DFT results

a free-standing (101) slab of polar orthorhombic (Pca21) HfO2 with 8 cation layers (ε_biaxial = -3%, 1 OH⁻(ads) on P+ and 1 H⁺(ads) on P− per cell of area 34 Å², polar axis ∥ [001]) was studied in r2SCAN+rVV10 (remark: not checked against measurements), where its average net cation charge from Bader analysis in cation layer 7, counted from the face with positive bound charge equals 2.64 e and its average net cation charge from Bader analysis in cation layer 8, counted from the face with positive bound charge equals 2.59 e.

a free-standing (011) slab of polar orthorhombic (Pca21) Hf0.5Zr0.5O2 with 8 cation layers (polar along c, Hf and Zr ordered in alternate layers, positive face with 3 adsorbed H2O minus 1 H⁺, negative face with 3 adsorbed H2O plus 1 H⁺, all per 37 Å²) was studied in r2SCAN+rVV10 (remark: not checked against measurements), where its average net cation charge from Bader analysis in cation layer 7, counted from the face with positive bound charge equals 2.68 e and its average net cation charge from Bader analysis in cation layer 8, counted from the face with positive bound charge equals 2.66 e.

a free-standing (011) slab of polar orthorhombic (Pca21) ZrO2 with 12 cation layers (polar c axis, F⁻ adsorption on the positive face and F-for-O substitution on the negative face, 1 of each per 38 Å² surface cell) was studied in r2SCAN+rVV10 (remark: not checked against measurements), where its average net cation charge from Bader analysis in cation layer 7, counted from the face with positive bound charge equals 2.68 e, its average net cation charge from Bader analysis in cation layer 8, counted from the face with positive bound charge equals 2.68 e, its average net cation charge from Bader analysis in cation layer 9, counted from the face with positive bound charge equals 2.68 e, its average net cation charge from Bader analysis in cation layer 10, counted from the face with positive bound charge equals 2.68 e, its average net cation charge from Bader analysis in cation layer 11, counted from the face with positive bound charge equals 2.70 e and its average net cation charge from Bader analysis in cation layer 12, counted from the face with positive bound charge equals 2.63 e.